{"formula": "CaNiSi2(11-20) surface", "sg": "No. 194", "case": "5.8 Å thick film", "xc": "r2SCAN meta-GGA", "average nearest-neighbour interatomic distance [angstrom]": 2.469, "separation of the film's two opposite outermost atomic planes [angstrom]": 4.022, "minimum nearest-neighbour distance [angstrom]": 2.264}